{"compound": "Ca and Zr co-doped wurtzite GaN (16.7% and 16.7% of cation sites, respectively)", "system": "(0001) film, in-plane biaxial strain -2%, a single quasi-random Ga32Ca8Zr8N48 configuration", "method": "DFT (PBEsol)", "remark": "the same calculation in r2SCAN+rVV10 missed its lab check", "in-plane optical dielectric constant (perpendicular to c)": 6.48, "ion-clamped dielectric constant parallel to c": 6.66}
{"compound": "Cd-doped wurtzite ZnO with Cd on 8.33% of cation sites", "system": "(0001) film, in-plane biaxial strain 0%, a single quasi-random Zn44Cd4O48 configuration", "method": "DFT (PBEsol)", "remark": "the same calculation in r2SCAN+rVV10 missed its lab check; the gap is narrow, which makes responses unsure", "in-plane optical dielectric constant (perpendicular to c)": 5.68, "ion-clamped dielectric constant parallel to c": 5.68}
{"compound": "wurtzite-structure ZnO with 8.33% cation-site occupancy by indium and 4.17% charge-compensating metal-site vacancies", "system": "zero pressure, one Zn42In4O48 SQS", "method": "r2SCAN meta-GGA", "remark": "the same calculation in r2SCAN+rVV10 missed its lab check", "in-plane optical dielectric constant (perpendicular to c)": 4.38, "ion-clamped dielectric constant parallel to c": 4.43}
{"compound": "wurtzite ZnO with Na on 25% of the cation sites and Al on 25% of the cation sites", "system": "stress-free, one quasi-random Zn24Na12Al12O48 cell", "method": "HSE06 hybrid DFT", "remark": "the same calculation in r2SCAN+rVV10 missed its lab check", "in-plane optical dielectric constant (perpendicular to c)": 3.10, "ion-clamped dielectric constant parallel to c": 3.14}